DFT results

Q: What does PBE+D3(BJ) give for a wurtzite CdTe(11$\bar{2}$0) slab (P6$_3$mc) (film thickness 13.8 Å)?
A: The CBM depth below vacuum is 3.89 eV.
When CdTe (F-43m) is measured, the electron affinity is 4.28 eV (p-type).